{"formula": "gallium(III) nitride (GaN)", "case": "Mn_Ga, charge 0, spin 2, about C3v symmetry, nucleus: Ga with 4 N at 1.94 to 1.97 Å, 3.17 Å from the atom with the most spin, mean of 3 alike", "xc": "DD-PBE0 on HSE06 geometries", "⁶⁹Ga nuclear quadrupole coupling eQV_zz/h [MHz]": 7.75, "local spin population from Voronoi analysis [electrons]": 0.009}
{"formula": "one Xe atom on free-standing graphene with a six-atom hole (one ring) whose 6 rim atoms are replaced by O", "case": "at the transition state for passing through", "xc": "r2SCAN+rVV10", "distance to the membrane center plane [Å]": 0.00, "distance to the centre of the defect measured parallel to the sheet [Å]": 0.00, "net atomic charge of Xe from Bader analysis [e]": 0.07, "distance from the guest Xe to the nearest O atom in the sheet [Å]": 2.88, "pore expansion (mean in-plane displacement of the nearest atoms away from the guest) [Å]": 0.05, "maximum atomic displacement Δr_max within the membrane [Å]": 0.05}
{"formula": "monoclinic hafnia", "case": "Auᵢ, most stable configuration of each charge state", "xc": "HSE06", "remark": "not checked against measurements", "relaxation volume for q = +3, EF at the VBM [Å3]": 14.5, "relaxation volume at charge +3, Fermi level at the bottom of the conduction band [Å3]": 14.7, "sensitivity of the defect formation energy to biaxial tensile strain in the (001) plane, charge state +3, electron chemical potential at the VBM [meV/%]": -250, "rate of change of formation energy with axial tensile strain, stress applied along [100] only, charge +3, electron chemical potential at the valence band maximum [meV/%]": -70}
{"formula": "Al(CH3)3 adsorbed on Al-terminated RuAl(100) precovered with 1.2 (EtCp) per nm²", "case": "periodic surface cell of 1.61 square nanometres", "xc": "RPBE//rev-vdW-DF2", "remark": "the same calculation in rev-vdW-DF2 missed its lab check on clean surfaces; the search may have missed a lower arrangement of the layer; the clean surface's cell may differ in width", "ΔΔE_ads vs. clean surface (positive = weaker binding) [eV]": 0.41}
{"formula": "gaseous Ge(NH2)2", "case": "name: diamidogermanium", "xc": "ωB97M-V without VV10//ωB97X-D3(BJ)", "remark": "not checked against measurements", "static isotropic electronic polarizability α_iso [Å3]": 7.87}
{"formula": "W(110) with a terrace Cl density of 3.5 per nm²", "case": "etch step *WCl + *Cl → WCl2(g) (the W is an adatom, and takes Cl from the terrace), in-plane supercell area: 1.13 nm2", "xc": "r2SCAN+rVV10", "remark": "not checked against measurements; the open-shell product is less sure", "net reaction energy after product desorption [eV]": 6.99, "energy to desorb the gaseous product [eV]": 6.98}
{"formula": "gas-phase reaction As(OtBu)3 + H2O → As(OH)(OtBu)2 + tBuOH", "xc": "ωB97M-V//PBE0-D3(BJ)", "remark": "not checked against measurements", "reaction enthalpy at 298 K [kJ mol⁻¹]": -0.7, "G(products) − G(reactants) at 298 K and 1 bar [kJ mol⁻¹]": -14, "G(products) − G(reactants) at 500 K and 1 bar [kJ mol⁻¹]": -24, "G(products) − G(reactants) at 700 K and 1 bar [kJ mol⁻¹]": -35}
{"formula": "CH₂CNHC(a) → CH₂CNC(a) + H(a) on the Co(0001) facet", "xc": "rev-vdW-DF2", "remark": "not checked against measurements", "reaction energy at infinite separation of the adsorbed species [eV]": 0.05}
{"formula": "H₃O⁺-assisted cleavage of the In–O bond by HF in water for the In(OH)F(H₂O)-OIn(OH)₂(H₂O) cluster model of In₂O₃", "case": "+3 explicit H2O, 1 M etchant in already associated form, alternative to the lowest route found, entering ligand binds the metal first", "xc": "r2SCAN-D4/SMD//B3LYP-D4", "remark": "this method missed its lab check; the metal has fewer neighbors than in many solids, so may react far more easily than its film; the metal may hold too few waters; ωB97M-V's barriers on metals are below measured ones; forms with a further bridge, which can be much lower, were left out", "Gibbs free energy barrier at 25 °C (largest rise from the reactants or any preceding minimum) [kJ mol⁻¹]": 48.0}
{"formula": "c-[C(C(CH₂)₂)CHCHC(CH₃)CHCH]* + O* → c-[C(C(CH₂)₂)CCHC(CH₃)CHCH]* + OH* on Ru(101̄5)", "xc": "harmonic transition-state theory on optB88-vdW//rev-vdW-DF2", "remark": "the same calculation in rev-vdW-DF2 missed its lab check on barriers", "log₁₀(k1/s⁻¹), forward step, per site with θ = 1 for each adsorbed reactant, T = 200 °C": -4.8, "log₁₀(k1/s⁻¹), forward step, per site with θ = 1 for each adsorbed reactant, T = 300 °C": -1.7, "log₁₀(k1/s⁻¹), forward step, per site with θ = 1 for each adsorbed reactant, T = 400 °C": 0.4, "log₁₀(k_−1/s⁻¹), reverse step, per site with θ = 1 for each reacting adsorbate, T = 300 °C": 1.2}
{"formula": "non-crystalline In–Ga–Zn oxide with [In]:[Ga]:[Zn] = 1:1:4", "case": "O atom (bonded to 1 Ga and 2 Zn; to 1 Ga and 3 Zn without the defect; 3.00 Å from the defect) at an O vacancy holding one H (charge +1; as H on metal; the missing O was bonded to 1 Ga and 2 Zn; nearest metals Zn at 1.9 Å, Ga at 1.9 Å, Zn at 2.3 Å, Zn at 3.5 Å and In at 3.6 Å)", "xc": "r²SCAN", "remark": "not checked against measurements; a learned potential made the glass; without the cell's charged background, about 0.2 eV higher per unit of positive charge; with the core hole its sign may differ", "ΔEB(O 1s, initial state) with respect to the pristine-film O average [eV]": 0.32, "change in the atom's initial-state O 1s binding energy on introducing the defect [eV]": 0.09}
{"formula": "gas-phase reaction Ga(iPr-fmd) → Ga + iPr-fmd", "case": "iPr-fmd: N,N'-diisopropylformamidinato", "xc": "ωB97M-V//PBE0-D3(BJ)", "remark": "not checked against measurements", "enthalpy of bond dissociation at 298 K [kJ mol⁻¹]": 349.0, "G(products) − G(reactants) at 298 K and 1 bar [kJ mol⁻¹]": 309, "G(products) − G(reactants) at 500 K and 1 bar [kJ mol⁻¹]": 280, "G(products) − G(reactants) at 700 K and 1 bar [kJ mol⁻¹]": 249}